SrZrTeO6 (space group P312) was studied in a symmetry test for polarity (on r2SCAN's structure), where its ideal switching field equals 0 MV/cm.

Zn_i in NiPt3Si4 (space group P21/m) was studied in r²SCAN, where its change of the cell's net moment with one Zn atom added equals 0.00 μB.

SmFe4Al8 (space group I4/mmm) was studied in r²SCAN (remark: 4f moments left out; the magnetic order is undecided), where its net magnetic moment equals 0.56 μB/atom.

Within r²SCAN, the (100) facet of NaCl-type zirconium monoarsenide is found to have a work function of 3.75 eV.

Within r²SCAN, B1 zirconium(III) nitride (remark: metallic, and in good metals electrons carry most of the heat) is found to have an electronic thermal conductivity by Wiedemann Franz at 300 K of 51.00 W/(m K), a Debye mean of the sound speeds of 5.13 km/s, a highest sound speed in any direction of 8.75 km/s, a lowest sound speed in any direction of 4.16 km/s, an acoustic impedance of a polycrystal of 58.6 MRayl and a least lattice thermal conductivity at 300 K by Cahill's model of 1.39 W/(m K).

Within r²SCAN, the (111) facet of elpasolite Rb2NaYF6 is found to have a surface energy of 0.46 J/m2.

Within r2SCAN+rVV10, TlHoTe2 (space group R-3m) is found to have a formation energy of -1.23 eV/atom.

Within r2SCAN+rVV10, the (010) facet of B33 ZrNi (NSP calculation) is found to have a surface energy of 1.88 J/m2.

Within r2SCAN+DMFT at 600 K with a fixed double counting, Fe4Pt (space group I4/m) (double counting: fixed, kelvin: 600) is found to have a magnetic ions' share of the states at the poorer edge of the gap by DMFT, taken as 0 if there is no gap or a wide band sets it of 0.00 %.

Within r²SCAN, Ag2MgSnTe4 (space group I-42m) is found to have a density of 5.36 g/cm³, an energy above competing phases of 8 meV/atom and a cohesive energy of 2.85 eV/atom.

Mg3Ni4Si4N3 (space group I4/mmm) was studied in r²SCAN, where its bulk modulus equals 147 GPa.

Zr2Se3 (space group C2/m) was studied in r²SCAN, where its theoretical band gap equals 0.00 eV.